{"compound": "CsCl-type potassium fluoride", "system": "fluorine-site chlorine, 1 in 16", "method": "r2SCAN meta-GGA", "ΔE_sub [eV]": 2.19}
{"compound": "Zr3MoRu2Si3", "space_group": "Cm", "system": "Ta substituting for Zr (site 1 of 2), 1 in 9", "method": "r2SCAN+SOC", "ΔE_sub [eV]": 0.74}
{"compound": "Ga₄NiPd₃", "space_group": "No. 146", "system": "nickel-site gold, 1 in 4", "method": "PET-OMat-S (machine-learned potential)", "ΔE_sub [eV]": 0.16}
{"compound": "Ga₄Ir₃PtSr₂", "space_group": "No. 115", "system": "gallium-site silicon (site 1 of 3), 1 in 16", "method": "r2SCAN+SOC", "ΔE_sub [eV]": -0.48}
{"compound": "GaAlN2", "space_group": "R3m", "system": "O substituting for N (next to 1 Al and 3 Ga), 1 in 16", "method": "r2SCAN+rVV10", "ΔE_sub [eV]": -0.50}
{"compound": "AsPSc₂", "space_group": "No. 123", "system": "arsenic-site antimony, 1 in 8", "method": "DFT-LDA", "remark": "doubtful: it includes the strain energy of another functional's geometry", "ΔE_sub [eV]": 1.41}
{"compound": "IK₅O₂Pd", "space_group": "No. 123", "system": "potassium-site barium (14-fold site), 1 in 20", "method": "MACE-MPA-0 (machine-learned potential)", "ΔE_sub [eV]": -0.56}
{"compound": "In3GaS4Te2", "space_group": "Cm", "system": "As substituting for S (site 4 of 4), 1 in 12", "method": "PET-OMAD-S (machine-learned potential)", "ΔE_sub [eV]": 1.64}
{"compound": "Al₄Ge₂La₂Ni", "space_group": "No. 139", "system": "lanthanum-site calcium, 1 in 8", "method": "HSE06 hybrid DFT", "ΔE_sub [eV]": 0.71}
{"compound": "Sr2SnO4", "space_group": "Cmce", "system": "Zr substituting for Sr, 1 in 8", "method": "rev-vdW-DF2", "remark": "doubtful: it includes the strain energy of another functional's geometry", "ΔE_sub [eV]": -0.29}
{"compound": "MgS₃Te₄Zn₆", "space_group": "No. 8", "system": "tellurium-site phosphorus (site 3 of 4), 1 in 12", "method": "r2SCAN+D3(BJ)", "remark": "doubtful", "ΔE_sub [eV]": 1.10}
{"compound": "CoGaGe", "space_group": "No. 62", "system": "cobalt-site iridium, 1 in 8", "method": "DFT (PBEsol)", "ΔE_sub [eV]": 0.20}
{"compound": "O₈Si₃Ti", "space_group": "No. 143", "system": "oxygen-site sulfur (site 3 of 4), 1 in 24", "method": "DFT (PBEsol)", "ΔE_sub [eV]": 3.37}
{"compound": "Ca₂CoO₆Te", "space_group": "No. 14", "system": "calcium-site strontium, 1 in 8", "method": "DFT (PBEsol)", "ΔE_sub [eV]": 0.28}
{"compound": "Na₂MnP₂O₇ (sodium manganese pyrophosphate)", "space_group": "No. 2", "system": "sodium-site cadmium (5-fold site), 1 in 8", "method": "r2SCAN+rVV10", "remark": "doubtful: it includes the strain energy of another functional's geometry", "ΔE_sub [eV]": 3.70}
{"compound": "Cd₅Se₅TeZn", "space_group": "No. 25", "system": "cadmium-site thallium (site 5 of 5), 1 in 10", "method": "DFT (PBEsol)", "remark": "doubtful", "ΔE_sub [eV]": 1.12}
{"compound": "CNbV", "space_group": "No. 156", "system": "carbon-site germanium (next to 6 V), 1 in 12", "method": "DFT (PBEsol)", "ΔE_sub [eV]": 3.54}
{"compound": "CdHgZnS3", "space_group": "Pmm2", "system": "Au substituting for Zn (site 2 of 2), 1 in 4", "method": "r2SCAN meta-GGA", "ΔE_sub [eV]": 2.78}
{"compound": "Cd₄S₅Te₃Zn₄", "space_group": "No. 156", "system": "sulfur-site bromine (site 5 of 5), 1 in 15", "method": "TM", "remark": "doubtful: it includes the strain energy of another functional's geometry", "ΔE_sub [eV]": 0.77}
{"compound": "ScPt2Si2", "space_group": "P4/nmm", "system": "Sb substituting for Si (4-fold site), 1 in 16", "method": "r2SCAN meta-GGA", "ΔE_sub [eV]": 1.60}
{"compound": "Al₆BP₇", "space_group": "No. 160", "system": "phosphorus-site arsenic (site 4 of 7), 1 in 21", "method": "DFT (PBEsol)", "ΔE_sub [eV]": 0.40}
{"compound": "2H-molybdenum ditelluride", "space_group": "No. 194", "system": "molybdenum-site lutetium, 1 in 8", "method": "HSE06 hybrid DFT", "remark": "doubtful: it includes the strain energy of another functional's geometry", "ΔE_sub [eV]": 0.29}
{"compound": "alpha-cristobalite germanium oxide", "space_group": "No. 92", "system": "oxygen-site selenium, 1 in 16", "method": "HSE06 hybrid DFT", "ΔE_sub [eV]": 2.73}
{"compound": "Al₃PdZr₂", "space_group": "No. 166", "system": "zirconium-site hafnium, 1 in 8", "method": "DFT (PBEsol)", "ΔE_sub [eV]": 0.20}